Computed values

Crystal	Space group	System	Functional	Average nearest-neighbor distance [Å]	Film thickness t from the outermost nuclear positions [Å]	Smallest interatomic separation [Å]
InNaS₂ (11-20)	R-3m, no. 166	d_slab = 7.6 Å	DFT-PBEsol	2.561	6.411	2.468